r²SCAN run on BGe3Zr5 (space group P6_3/mcm) finished: theoretical band gap = 0.0 eV
HSE run on barium strontium yttrium hydride BaSrYH7 (space group Cm) finished: theoretical band gap = 1.5 eV
HSE run on B2Li2O10Si3 (space group I-42d) finished: theoretical band gap = 8.3 eV
HSE run on LaSnSbO6 (space group R3) finished: theoretical band gap = 3.1 eV
r²SCAN+rVV10 run on potassium tribromide (KBr3) (space group R-3m) finished: theoretical band gap = 2.1 eV
HSE run on Ge2PbS3 (space group Cmc2_1) finished: theoretical band gap = 1.4 eV
r²SCAN+rVV10 run on rubidium mercury phosphide Rb4HgP2 (space group R-3m) finished: theoretical band gap = 1.0 eV
G0W0 with spin-orbit coupling run on sodium lead bismuth fluoride NaPbBiF6 (space group P3) finished: theoretical band gap = 6.3 eV
r²SCAN+rVV10 run on Li-Ca-Pb compound Li2CaPb (space group Fm-3m) finished: theoretical band gap = 0.0 eV
G0W0 with spin-orbit coupling run on calcium carbodiimide (CaCN2) (space group R-3m) finished: theoretical band gap = 6.0 eV
an optimally tuned hybrid with spin-orbit coupling run on Ba3I3Sb (space group Pmmm) finished: theoretical band gap = 2.1 eV
DD-r²SCANH with spin-orbit coupling run on Ag2ClGaS2 (space group Cmc2_1) finished: theoretical band gap = 2.7 eV
HSE run on BaSrO2 (space group Pmmn) finished: theoretical band gap = 3.6 eV
HSE run on O6PbSSr2 (space group Cmc2_1) finished: theoretical band gap = 4.1 eV
r²SCAN+rVV10 run on ordered HgSe0.5S0.5 (space group P-4m2) finished: theoretical band gap = 0.0 eV
HSE run on cesium strontium bismuth arsenide Cs2Sr2BiAs (space group P4mm) finished: theoretical band gap = 1.5 eV
HSE run on rubidium copper tantalum selenide Rb2CuTaSe4 (space group Fddd) finished: theoretical band gap = 2.9 eV
DD-r²SCANH with spin-orbit coupling run on Br3Cl3Cs2Ge2 (space group P3m1) finished: theoretical band gap = 5.1 eV
G0W0 with spin-orbit coupling run on sodium aurate (NaAuO2) (space group Cmcm) finished: theoretical band gap = 3.5 eV
HSE run on NaLaO2 (space group R-3m) finished: theoretical band gap = 5.5 eV
HSE run on potassium nickel sulfide K2NiS2 (space group Immm) finished: theoretical band gap = 2.6 eV
HSE run on AsBr2In3Se2 (space group Imm2) finished: theoretical band gap = 2.0 eV
r²SCAN run on GeO16Ti3Zr4 (space group P1) finished: theoretical band gap = 3.3 eV
HSE06+D3 run on mercury hafnium chloride Hg2HfCl6 (space group P-1) finished: theoretical band gap = 3.1 eV